KLuTe2 [P6_3/mmc] was studied in r2SCAN+rVV10, where its splitting of the top two valence bands equals 0.00 eV.
SrAlON [Pca2_1] was studied in DFT-r2SCAN, where its average electron effective mass equals 0.38 m_e.
Within r2SCAN+U shifted to the HSE06 gap, Bi2NiInO6 [Pc] is found to have a calculated offset of the absorption onset above the band gap of 0.12 eV, an E_onset (direct absorption, α = 10/μm) of 1.21 eV, a direct optical absorption coefficient α at λ = 589 nm of 9.2 per μm and an ideal solar cell efficiency for a 0.5 μm thick absorber with direct absorption only of 28.7 %.
Au3Sn2Bi [P2_1/m] was studied in DFT-r2SCAN, where its average QTAIM atomic volume of Au equals 24.8 Å³, its average QTAIM atomic volume of Sn equals 21.3 Å³ and its average QTAIM atomic volume of Bi equals 26.3 Å³.
Within DFT-r2SCAN, Rb3Nd(BO3)2 [P-3m1] is found to have a splitting of the top two valence bands of 0.16 eV.
In2Zr3OF12 [R-3m] was studied in DFT-r2SCAN, where its elastic stiffness C11 equals 162 GPa, its elastic stiffness C12 equals 62.1 GPa, its elastic stiffness C13 equals 28.1 GPa, its elastic stiffness C33 equals 60.2 GPa, its elastic stiffness C44 equals 15.0 GPa and its elastic stiffness C14 equals 0.4 GPa.
Ba2Ca3Zn2 [Cmmm] was studied in DFT-r2SCAN, where its reflectivity (450 nm) equals 46 %, its reflectivity (550 nm) equals 60 %, its reflectivity (633 nm) equals 65 % and its reflectivity (650 nm) equals 66 %.
Within r2SCAN+U, Ca3Ni2O7 [Cmc2_1] is found to have a B/G ratio of 2.05, a longitudinal acoustic velocity of 6.89 km/s, a S-wave velocity V_S of 3.74 km/s, an average sound speed v_avg of 4.18 km/s, a T_Debye of 560 K and a theoretical minimum κ_L of 1.6 W/(m K).
Within DFT-r2SCAN, Ba3Ir2H12 [P-3m1] is found to have an elastic stiffness C11 of 64.2 GPa, an elastic stiffness C12 of 29.3 GPa, an elastic stiffness C13 of 23.2 GPa, an elastic stiffness C33 of 54.1 GPa, an elastic stiffness C44 of 16.9 GPa and an elastic stiffness C14 of -5.7 GPa.
Within r2SCAN+rVV10, Fr2Pd3S4 [Fmmm] is found to have an energy above the convex hull of 0.0 meV/atom, a crystal density of 6.15 g/cc and a formation energy per atom including spin-orbit coupling of -0.870 eV/atom.
Within DFT-HSE06, RbKCdBr4 [P2_1/m] is found to have a calculated band gap E_g of 4.39 eV.
Ti6FeZn [I4/mmm] was studied in DFT-r2SCAN, where its unscreened intraband plasma energy equals 3.05 eV, its minimum unscreened plasma energy over polarizations equals 2.28 eV, its lowest plasmon energy equals 16.55 eV, its plasmonic FOM (−Re ε/Im ε) at 633 nm equals 0.03, its opaque-surface solar absorptance α_sol equals 40 % and its visible light transmittance of a 10 nm film equals 22 %.
ScPdPt2 [P4/mmm] was studied in DFT-r2SCAN, where its plasma energy ħω_p equals 4.75 eV, its root-mean-square Fermi velocity equals 4.20 ×10⁵ m/s, its ρ·λ equals 10.3 ×10⁻¹⁶ Ω m², its ħω_p,min equals 4.42 eV, its largest principal plasma frequency equals 4.91 eV and its ρ × λ (best axis) equals 9.70 ×10⁻¹⁶ Ω m².
Within DFT-r2SCAN, Na2S5 [Pnma] is found to have a calculated band gap E_g of 2.00 eV.
Pr6Fe13Pb [I4/mcm] was studied in DFT-r2SCAN, where its Fermi-level density of states equals 0.71 per eV per atom.
C17H8Br2O3 [C2/c] was studied in r2SCAN+rVV10, where its average C Bader charge equals 0.16 e, its average H Bader charge equals 0.11 e, its average O Bader charge equals -1.15 e and its average Br Bader charge equals -0.09 e.
Within r2SCAN+U shifted to the HSE06 gap, Ba2Nd2Fe4O11 [Cmmm] (remark: 4f levels left out) is found to have an E_onset (direct absorption, α = 1/μm) of 3.64 eV, a calculated offset of the absorption onset above the band gap of 0.29 eV, an E_onset (direct absorption, α = 10/μm) of 3.77 eV, a direct optical absorption coefficient α at λ = 589 nm of 0.00 per μm and an ideal solar cell efficiency for a 0.5 μm thick absorber with direct absorption only of 0.7 %.
Within r2SCAN+rVV10, BaSn2O3 [C2/m] is found to have an average volume per atom of 19.6 Å3/atom.
SrZrPt2Zn2 [P-3m1] was studied in DFT-r2SCAN, where its volume-normalized absorption cross section of a small nanosphere in water (400–700 nm) equals 20 μm²/μm³ and its volume-normalized absorption cross section of a small nanosphere in water (700–1350 nm) equals 4.6 μm²/μm³.
Pd4Pt2Sn [C2/m] was studied in DFT-r2SCAN, where its reflectivity (450 nm) equals 60 %, its reflectivity (550 nm) equals 66 %, its reflectivity (633 nm) equals 68 % and its reflectivity (650 nm) equals 68 %.
Within r2SCAN+rVV10, CsAgZrSe2S [P2_1/m] is found to have an electron density-of-states effective mass of 1.3 m_e, an effective DOS N_c (T = 300 K) of 3.7e+19 cm^-3, an energy distance from the lowest conduction band to the next of 0.13 eV, a m_h* of 0.82 m_e, a hole DOS effective mass of 1.3 m_e and a valence-band effective DOS at 300 K of 3.9e+19 cm^-3.
Ba6Pt2AsI3 [C2/m] was studied in r2SCAN+rVV10, where its NN Ba–Pt separation equals 3.15 Å, its NN Ba–As separation equals 3.22 Å and its NN Ba–I separation equals 3.63 Å.
Hf3ZrGe2 [Fmm2] was studied in DFT-r2SCAN (remark: metallic, and in good metals electrons carry most of the heat), where its B/G ratio equals 1.38, its longitudinal acoustic velocity equals 4.96 km/s, its S-wave velocity V_S equals 3.01 km/s, its average sound speed v_avg equals 3.32 km/s, its T_Debye equals 368 K and its theoretical minimum κ_L equals 0.85 W/(m K).
Within r2SCAN+rVV10, RbNbCl6 [C2/c] is found to have a calculated band gap E_g of 2.49 eV.